Formula; Space group; System; Functional; Result
rhombohedral Cs2TlAsI6; R-3; -; r2SCAN+rVV10; "hole mass in the heaviest direction 0.13 mₑ; holes' distance to the next band at their edge 1.20 eV; electrons' least distance to the next band, among the states near their edge 0.00 eV; holes' least distance to the next band, among the states near their edge 1.11 eV; greatest mass of either carrier in any direction 0.32 mₑ; greater of the two carriers' density-of-states masses 0.67 mₑ"
orthorhombic CsSnI2Cl; Pnma; -; r2SCAN+rVV10; "density 4.47 g/cm³; energy above competing phases 20 meV/atom; cohesive energy 2.96 eV/atom"
tetragonal BaNb2O5; I41/amd; wavelength: 633, thickness: 10; DFT-PBEsol; "redness a* 41; yellowness b* 15; chroma C* 43; share of sunlight that a flat surface absorbs 49 %; transmittance of daylight through a film 10 nm thick 81 %; width of the hyperbolic range of photon energy 0.43 eV"
tetragonal Y2SbO2; I4/mmm; -; r2SCAN+rVV10; "least plasma energy over polarisations 0.33 eV; share of sunlight that a flat surface absorbs 46 %; plasmonic quality −ε1/ε2 at 633 nm 0.00; reflectance at 633 nm 64 %; transmittance of daylight through a film 10 nm thick 96 %; contrast of the reflectance between polarisations at 633 nm 65 points"